Computed values

When TiI4 on Si-terminated C54 TiSi2(111) with a preadsorbed hydrogen density of 17.6 × 10¹⁴ atoms/cm² (slab area 1.36 × 10⁻¹⁴ cm² per cell) is calculated with rev-vdW-DF2 (remark: this method missed its lab check on clean surfaces; the surface itself rearranges; it may split as it lands; an adsorbed state may be short-lived; the layer has a lower arrangement that the search missed; the search may have missed a lower arrangement of the layer; may include a further rebuilding of the surface; it binds differently on the clean surface), the shift in adsorption energy vs. the clean surface (positive if weaker) is 0.89 eV.
When a La interstitial defect (La(i)) in cubic Sc2O3 [Ia-3, #206] (in the lowest-lying minimum on its diffusion path) is calculated with HSE06 (remark: a rival form or path lies close; not checked against measurements), the lowest of the three principal elastic dipole components, charge +3, Fermi level pinned to the VBM (positive = lattice dilation) is 21.6 eV, the elastic dipole tensor, middle principal component, q = +3, E_F at VBM, positive if the defect expands the lattice is 23.7 eV and the largest eigenvalue of the defect force-dipole tensor at charge +3, with the Fermi level at the valence band edge (positive when the defect expands the lattice) is 23.7 eV.
When a substitutional Mg impurity at the Ga site (Mg(Ga)) in ZnInGaO4 [R3m, #160] (ordered model, q = -1, n_def = 1×10²⁰ cm⁻³, without phonon-carrier scattering) is calculated with PBEsol (partly with r2SCAN force constants) + T-matrix and Boltzmann transport (remark: the same calculation in r2SCAN missed its lab check on dopants that give free carriers; the defect's scattering is probably a little low; the real, disordered material conducts heat much less well), the average phonon-defect scattering rate at 1.5 THz is 0.49 ns⁻¹ and the average phonon-defect scattering rate at 3 THz is 7.9 ns⁻¹.
When gaseous Ga(SiH3)3 (name: tris(silyl)gallium) is calculated with binary-encounter-Bethe (BEB) theory on G0W0 levels//ωB97X-D3(BJ) (remark: not checked against measurements), the electron energy at the peak of the ionisation cross section is 58 eV.
When the removal of one surface atom as Ag(g) on bare Ag(100) following oxygen adsorption, 0.8 × 10¹⁴ cm⁻² O added (periodic surface cell, 1.33 nm² in area) is calculated with rev-vdW-DF2//r2SCAN+rVV10 (remark: not checked against measurements; an upper bound), the minimum removal energy over the sites sampled, any ligands coming from the surface is 3.26 eV.
When atomic Al adsorbed on Rh(111) precovered with 11.4 Al per nm² (1.57 nm² cell) is calculated with r2SCAN+rVV10//rev-vdW-DF2 (remark: the same calculation in rev-vdW-DF2 missed its lab check on clean surfaces; the surface itself rearranges; the layer has a lower arrangement that the search missed; the search may have missed a lower arrangement of the layer; the slab's lower magnetic state isn't used; the clean surface's cell may differ in width), the shift in adsorption energy vs. the clean surface (positive if weaker) is -0.02 eV.
When an O atom (of a hydroxyl; neighbours Zn at 2.02 Å (which has 4 O), In at 2.19 Å (6 O), In at 2.35 Å (6 O); H at 0.990 Å; 0.99 Å from the defect) at interstitial H (charge +1; as a hydroxyl; nearest metals Zn at 2.3 Å, In at 2.6 Å, In at 2.6 Å, In at 2.6 Å and In at 3.0 Å) in amorphous In-Ga-Zn-O (In:Ga:Zn = 3:1:1) is calculated with r2SCAN with a full core hole (remark: such values missed their lab check; a learned potential made the glass; the structure isn't a minimum in HSE06; includes a lasting rearrangement of the glass), the O K-edge onset energy relative to that of the same atom in the defect-free cell is 2.07 eV and the change in oxygen K-edge X-ray absorption centroid energy from that of the same atom without the defect is 1.13 eV.
We ran HSE06 ΔSCF on r2SCAN+rVV10 geometries on a surface O atom (bonded to H and Si, and to Ga of the adsorbate; donating an H bond to O; level with the adsorbate-free surface's top heavy atom) beside intact adsorbed Ga(iPr)3 on α-cristobalite SiO2(101) with 4.9 single silanols per nm² (coverage 0.61 per nm²) (remark: its lab check passed, but had no case like this) and found that its binding energy E_b of the oxygen 1s level with respect to the vacuum level of the surface without adsorbates (calibrated to one measured line) is 538.68 eV and its XPS chemical shift of O 1s from the substrate component is 0.73 eV.
We ran DD-PBE0 on HSE06 geometries on Ca on Hf's site next to Sn on Hf's site in monoclinic HfO2 [P21/c] (charge -1, spin 1/2, about C1 symmetry, nucleus: O with 3 Hf at 2.05 to 2.13 Å, 4.93 Å from the atom with the most spin) (remark: this charge is never the stable one) and found that its ¹⁷O hyperfine coupling (A_xx + A_yy + A_zz)/3 is -3.00 MHz, its anisotropic ¹⁷O hyperfine coupling constant b (A∥ = a + 2b) is -3.00 MHz and its spin-up minus spin-down electron count in the atom's Voronoi cell is 0.016 electrons.
We ran HSE06 on a regular As-As bond with added H and OH near the interface of Al2O3 on As-terminated In0.5Ga0.5As(001) (1.2 Å into the In0.5Ga0.5As from interface 1, the upper As-terminated (001) face of In0.5Ga0.5As against Al2O3) (remark: one site in one model; a lower structure may be missing; includes a wider rearrangement of the stack; not checked against measurements) and found that its binding energy (positive if bound) relative to a free H atom and a free OH radical (charge 0 before and after) is 6.37 eV, its binding energy (positive if bound) relative to a free H atom and a free OH radical (Fermi level at the VBM of In0.5Ga0.5As) is 6.37 eV, its binding energy (positive if bound) relative to a free H atom and a free OH radical (Fermi level at mid-gap of In0.5Ga0.5As) is 6.37 eV and its binding energy (positive if bound) relative to a free H atom and a free OH radical (Fermi level at the CBM of In0.5Ga0.5As) is 6.37 eV.
When an O atom (bonded to 2 In and 1 Ga; 3.14 Å from the defect) at interstitial H (charge -1; as a hydroxyl; nearest metals Ga at 2.4 Å, Zn at 2.4 Å, Ga at 2.5 Å, Ga at 2.5 Å and In at 2.8 Å) in amorphous In-Ga-Zn oxide (In:Ga:Zn = 1:4:1) is calculated with r²SCAN (remark: such values missed their lab check; a learned potential made the glass; metals trap two of the electrons, and in HSE06 such forms are almost never as stable as charge +1), the ¹⁷O C_Q is 5.06 MHz and the EFG asymmetry parameter η is 0.69.
We ran PBEsol on the band of the rock of CH3 bonded to N (the highest in wavenumber of 3 such; 3 modes per cell) at the reacting site after the step O-H* + Hf(NMe2)4 → O-Hf(NMe2)3* + HNMe2 on hydroxylated MgO(111), with 13.1 bridging OH per nm² (computational cell 0.9 nm² in area) (remark: not checked against measurements; the product may have lower forms) and found that its infrared band strength per cell for out-of-plane polarisation is 12 km/mol.
We ran r2SCAN+rVV10 on the reaction O-H* + TiCl4 → O-TiCl3* + HCl (first ligand exchange) on hydroxylated monoclinic-phase ZrO2(-111) at 2.3 terminal OH, 2.3 bridging OH and 2.3 H2O per nm² (simulation box cross-sectional area: 1.33 nm2) (remark: this method missed its lab check on barriers; a lower path may exist; other bonds change too) and found that its reaction barrier with respect to the adsorbed initial state is 0.96 eV, its TS energy relative to isolated reactants is -1.28 eV, its reverse activation energy from an intermediate is 0.94 eV and its largest energy rise from any state to any later state along the reaction coordinate, including product desorption is 0.96 eV.
When Sb on Ga's site in zinc-blende GaAs [F-43m] (net spin 0 μB at charge +2 and 1 μB at charge +1) is calculated with HISS + one-dimensional multiphonon theory with HSE06 coupling (remark: from an extrapolated curve; other routes probably dominate; such values missed their lab check badly, and real capture can be far faster), the σ_n (direct multiphonon, 300 K, q = +2) is 4.4e-18 cm².
We ran r²SCAN on a Ga atom (bonded to 4 O; 2.91 Å from the defect) at interstitial H (charge -1; as H on metal; nearest metals In at 1.8 Å, Ga at 2.5 Å, Ga at 2.7 Å, Ga at 2.9 Å and Ga at 3.0 Å) in amorphous In-Ga oxide (In:Ga = 1:5) (remark: not checked against measurements; a learned potential made the glass; usually not the lowest form at this charge; without the cell's charged background, about 0.2 eV higher per unit of positive charge; with the core hole its sign may differ) and found that its initial-state Ga 1s core-level binding energy shift relative to the Ga average in the defect-free film is 0.12 eV and its initial-state Ga 1s core-level shift (CLS) from the same atom's binding energy in the pristine structure is -0.03 eV.
We ran PBEsol on the band of the Hf-Cl stretch of Cl bonded to Hf (the lower in wavenumber of 2 such; one mode per cell) at the reacting site after the step N-H* + HfCl4 → N-HfCl3* + HCl on Si(100)-(2×1):H,NH2 (one of each per dimer, NH2 at the same end of every dimer in a row) (computational cell 1.2 nm² in area) (remark: the product may have lower forms; less sure, as it couples to atoms that were held) and found that its harmonic frequency is 301 1/cm.